Computed values

non-crystalline InGaZnO$_{4}$, O atom (bonded to 1 In, 1 Ga and 2 Zn at 1.85 to 2.24 Å), defect-free, quenched sample 2 by r2SCAN with semicore states (remark: such values missed their lab check; a learned potential made the glass; the sign means little, as η is near 1) → ¹⁷O quadrupolar coupling constant C_Q -2.72 MHz